At the HISS+SOC level, the (010) face of Na2TlAs (No. 11) (4.5 Å film) shows a calculated band gap of 1.07 eV. According to optB88-vdW, a neutral Pd vacancy defect in Ba3PdSn3 (No. 2) (28-atom cell) has a density of states within about 0.4 eV of the Fermi level of 0.600 states/eV per atom. According to mBEEF, neutral interstitial C in Sc3O (No. 182) (24-atom cell, O-rich) (remark: doubtful: it includes the strain energy of another functional's geometry) has a formation energy of -1.30 eV. At the r2SCAN+SOC level, BaPt4In6 (No. 121) shows a volume of 22.9 Å³ per atom.